First-principles data

GdPd2P2 (I4/mmm)
functional: r2SCAN meta-GGA
remark: doubtful: it includes the strain energy of another functional's geometry
formation energy: -1.00 eV/atom

scandium indium silicide (ScInSi2) (P-3m1)
functional: r2SCAN meta-GGA
formation energy: -0.20 eV/atom

Y2Sn (P4/nmm)
functional: r2SCAN meta-GGA
formation energy: -0.74 eV/atom

intermetallic Cu8Ga (I4/mmm)
functional: DFT (PBEsol)
formation energy: -0.05 eV/atom

Sc2Hf6AsP3 (Amm2)
functional: TM
remark: doubtful: it includes the strain energy of another functional's geometry
formation energy: -0.94 eV/atom

Pb3Zn3SeTe5 (P3m1)
functional: DFT-LDA
formation energy: -0.18 eV/atom

cesium lithium scandium chloride (Cs2LiScCl6) (Fm-3m)
functional: optPBE-vdW
formation energy: -2.34 eV/atom

CBrN (R3m)
functional: r2SCAN+D3(BJ)
formation energy: 0.38 eV/atom
expt.: CBrN (Pmmn): formation enthalpy = 0.4854 eV/atom (298 K)